wurtzite ZnO [P63mc], Cu on Zn's site, charge 0, spin 1/2, about Cs symmetry, nucleus: Zn with 4 O at 1.96 to 1.99 Å, 3.17 Å from the atom with the most spin by DD-PBE0 on HSE06 geometries (remark: its structure isn't quite that of the measured centre; the isotropic part lacks core polarization) → isotropic hyperfine coupling constant of ⁶⁷Zn -1.28 MHz, axial component (A∥ − A$_{iso}$)/2 of the ⁶⁷Zn hyperfine tensor -0.30 MHz
monoclinic ZnGaInO$_4$ [P2/m, no. 10], hafnium–vacancy complex (Hf$_{In}$–V$_{Zn}$), Ga and Zn ordered in rows, charge 0, spin 1/2, on the In site with 6 O at a mean 2.19 Å, about C1 symmetry, nucleus: Zn with 4 O at 1.97 to 1.99 Å, 1.99 Å from the atom with the most spin by DD-PBE0 on HSE06 geometries (remark: this charge is never the stable one; the isotropic part lacks core polarization) → isotropic hyperfine coupling constant of ⁶⁷Zn -15.5 MHz, axial component (A∥ − A$_{iso}$)/2 of the ⁶⁷Zn hyperfine tensor -1.15 MHz